First-principles data

- TiTaC2 (space group Pmmn): DFT-r2SCAN Debye temperature from elastic wave velocities 704.1 K
- SnPb4Te5 (space group Immm): DFT-PBEsol Debye temperature from elastic wave velocities 192.8 K
- YInSe2 (space group R-3m): DFT-r2SCAN Debye temperature from elastic wave velocities 230.4 K
- SnCu2Ca (space group P4/mmm): DFT-PBEsol Debye temperature from elastic wave velocities 282.9 K